According to r2SCAN+SOC, tetragonal Sc5Ag4Zn (#123) (ε_[110] = -3%, uniaxial) has an electronic DOS in a window of about ±0.2 eV centered on the Fermi energy of 0.725 states/eV per atom.
At the LDA level, monoclinic Au2CdGeSe3Te (#8) shows an electronic DOS in a window of about ±0.2 eV centered on the Fermi energy of 0.060 states/eV per atom.
At the r²SCAN level, orthorhombic ScTa3B4 (#25) shows an electronic DOS in a window of about ±0.2 eV centered on the Fermi energy of 0.339 states/eV per atom.
According to SCAN+rVV10, Sc4Ir3 (R-3m) has an electronic DOS in a window of about ±0.2 eV centered on the Fermi energy of 0.592 states/eV per atom.
According to r²SCAN, WIr4 (I4/m) (on the lattice of WAu4) has an electronic DOS in a window of about ±0.2 eV centered on the Fermi energy of 0.973 states/eV per atom.
According to LDA, BaIrPtO6 (P312) (+1% biaxial strain in the (0001) plane) has an electronic DOS in a window of about ±0.2 eV centered on the Fermi energy of 0.647 states/eV per atom, a spin polarization near the Fermi level of -5.61 % and a maximum local spin moment of 0.723 Bohr magnetons.
According to HSE06, hexagonal ZrScGa4 (#191) has an electronic DOS in a window of about ±0.2 eV centered on the Fermi energy of 0.259 states/eV per atom.
At the r²SCAN level, SrPdSn3 (I4mm) shows an electronic DOS in a window of about ±0.2 eV centered on the Fermi energy of 0.326 states/eV per atom, a Hill-averaged shear modulus GH of 18.36 GPa, an E_VRH of 50.26 GPa, a second-order elastic constant C11 of 77.99 GPa, a second-order elastic constant C12 of 58.14 GPa and a second-order elastic constant C13 of 53.22 GPa.
According to HSE06, hexagonal MoNi5 (#189) (at a pressure of 20 GPa) has an electronic DOS in a window of about ±0.2 eV centered on the Fermi energy of 0.465 states/eV per atom.
According to vdW-DF2, V2AlC MAX phase (#194) (biaxial ε∥ = -1.6%, (11-20) plane) has an electronic DOS in a window of about ±0.2 eV centered on the Fermi energy of 0.613 states/eV per atom, an energy relative to the unstrained structure of 6.994 meV atom⁻¹ and an average in-plane stress (σxx + σyy)/2 (tensile > 0) of -5.584 GPa.
According to HSE06, orthorhombic SnGeCSi5 (#16) (ε_[001] = +3%, uniaxial) has an electronic DOS in a window of about ±0.2 eV centered on the Fermi energy of 0.059 states/eV per atom.
According to rev-vdW-DF2, trigonal SnGeTe3 (#162) has an electronic DOS in a window of about ±0.2 eV centered on the Fermi energy of 0.399 states/eV per atom.